Task: estimate the optB88-vdW//rev-vdW-DF2 result for CH3CH2CH3* on Al-terminated D0₂₃ (tI16) ZrAl3(110) (remark: the same calculation in rev-vdW-DF2 missed its lab check).
Answer: E_ads (negative if bound) -0.36 eV and formation energy ΔEf with respect to gaseous CH4 and H2 0.98 eV

Q: What does rev-vdW-DF2 give for CH3OH(ads) on Rh(111) with an initial EtCp coverage of 1.9 per nm² (1.57 nm² surface supercell) (remark: this method missed its lab check on clean surfaces)?
A: The E_ads (negative if bound) is -0.60 eV.

Q: What does r²SCAN+rVV10//rev-vdW-DF2 give for Ni(CO)4 on Al/Ni-terminated NiAl(110) with 4.3 preadsorbed CO per nm² (0.94 nm² surface supercell) (remark: the same calculation in rev-vdW-DF2 missed its lab check on clean surfaces; an adsorbed state may be short-lived; it may split as it lands)?
A: The E_ads (negative if bound) is -1.84 eV and the shift in adsorption energy vs. the clean surface (positive if weaker) is 0.29 eV.

Task: estimate the optB88-vdW//rev-vdW-DF2 result for Ni(acac)2 adsorbed on Ni/Si-terminated NiSi(111) precovered with 3.9 I per nm² (1.54 nm² cell, acac: acetylacetonate) (remark: the same calculation in rev-vdW-DF2 missed its lab check on clean surfaces).
Answer: E_ads (negative if bound) -2.22 eV

Task: estimate the r²SCAN+rVV10 result for Si2H6 on the fluorinated rutile TiO2(110) surface carrying 5.2 terminal and 5.2 bridging F atoms per nm² (intact molecule, surface coverage 0.87 nm^-2) (remark: not checked against measurements; depends on the slab's thickness; the surface is metastable, as it has a lower form; at best metastable, as a reacted form is lower in r2SCAN+rVV10).
Answer: adsorption energy E_ads (negative = exothermic) -0.28 eV

Q: What does rev-vdW-DF2 give for Si3H8 on Si-terminated tetragonal MoSi2(112) with 6.5 preadsorbed Br atoms per nm² (1.24 nm² surface supercell) (remark: this method missed its lab check on clean surfaces; the surface itself rearranges; the layer has a lower arrangement that the search missed)?
A: The E_ads (negative if bound) is -0.44 eV and the shift in adsorption energy vs. the clean surface (positive if weaker) is 0.11 eV.

Task: estimate the rev-vdW-DF2//r²SCAN+rVV10 result for Ti(NMe2)4 adsorbed on GaN(0001), with NH2 on three in four of the top Ga atoms and NH3 on the rest (coverage 0.95 per nm², intact) (remark: not checked against measurements; the slab has an unscreened polarization field).
Answer: adsorption energy E_ads (negative = exothermic) -0.58 eV

Task: estimate the optB88-vdW//rev-vdW-DF2 result for (CH3)3CNH2(ads) on Cl-precovered Ru(0001) with an Cl areal density of 5.9 × 10^14 cm⁻² (1.02 nm² surface supercell) (remark: the same calculation in rev-vdW-DF2 missed its lab check on clean surfaces).
Answer: E_ads (negative if bound) -1.45 eV and shift in adsorption energy vs. the clean surface (positive if weaker) 0.03 eV

Q: What does rev-vdW-DF2//r²SCAN+rVV10 give for SiMe2(NMe2)2 adsorbed on α-cristobalite SiO2(101) with 4.9 F per nm² (intact molecule, surface coverage 0.61 nm^-2) (remark: not checked against measurements)?
A: The adsorption energy E_ads (negative = exothermic) is -0.46 eV.

Q: What does ωB97M-V//r²SCAN+rVV10 give for Ti(OiPr)4 adsorbed on fluorinated bixbyite Y2O3(111), with 3.1 bridging F per nm² (intact molecule, surface coverage 0.52 nm^-2) (remark: not checked against measurements)?
A: The adsorption energy E_ads (negative = exothermic) is -3.43 eV.

Q: What does r²SCAN+rVV10 give for pyridine adsorbed on fluorinated rutile GeO2(110), with 5.6 terminal F and 5.6 bridging F per nm² (intact molecule, surface coverage 0.93 nm^-2) (remark: not checked against measurements; the gap nearly closes, so it's sensitive to the cell and method; depends on the slab's thickness)?
A: The adsorption energy E_ads (negative = exothermic) is -0.56 eV.

Q: What does RPBE//rev-vdW-DF2 give for adsorbed (CH3)3CNH2 on Mo(110) with preadsorbed C6H6 at 1.7 per nm² (1.75 nm² surface supercell) (remark: the same calculation in rev-vdW-DF2 missed its lab check on clean surfaces)?
A: The E_ads (negative if bound) is 0.01 eV.

Task: estimate the RPBE-D3//r²SCAN+rVV10 result for NH2 on clean tetragonal SrTiO3(001) with an outermost TiO2 layer (intact molecule, surface coverage 0.83 nm^-2) (remark: not checked against measurements; the real surface's reconstruction is left out).
Answer: adsorption energy E_ads (negative = exothermic) -1.08 eV

Q: What does optB88-vdW//rev-vdW-DF2 give for NbBr5 adsorbed on Cl-precovered (7.8 nm⁻²) Si-terminated NbSi2(10-12) (1.53 nm² surface supercell) (remark: the same calculation in rev-vdW-DF2 missed its lab check on clean surfaces; the surface itself rearranges; an adsorbed state may be short-lived; the layer has a lower arrangement that the search missed)?
A: The E_ads (negative if bound) is -0.68 eV.

Task: estimate the optB88-vdW//rev-vdW-DF2 result for SiH3Cl adsorbed on Si-terminated PtSi(011) (axes b < a < c) carrying 6.3 preadsorbed Cl per nm² (1.58 nm² surface supercell) (remark: the same calculation in rev-vdW-DF2 missed its lab check on clean surfaces).
Answer: E_ads (negative if bound) -0.36 eV and shift in adsorption energy vs. the clean surface (positive if weaker) 0.03 eV

Q: What does optB88-vdW//rev-vdW-DF2 give for H2 adsorbed on O-precovered (22.3 nm⁻²) Al-terminated RuAl(100) (1.07 nm² surface supercell) (remark: the same calculation in rev-vdW-DF2 missed its lab check on clean surfaces; the surface itself rearranges; may include a further rebuilding of the surface)?
A: The E_ads (negative if bound) is -0.08 eV and the shift in adsorption energy vs. the clean surface (positive if weaker) is -0.02 eV.